## triclinic C2H5KN3O4PS (P-1), conduction electrons
HSE06 + SOC results
thermoelectric power (TEP) at 600 K with doping of 1e+18 per cubic centimetre: -727 uV/K
thermoelectric power (TEP) at 600 K with doping of 1e+19 per cubic centimetre: -529 uV/K
thermoelectric power (TEP) at 600 K with doping of 1e+20 per cubic centimetre: -330 uV/K
thermoelectric power (TEP) at 600 K with doping of 1e+21 per cubic centimetre: -125 uV/K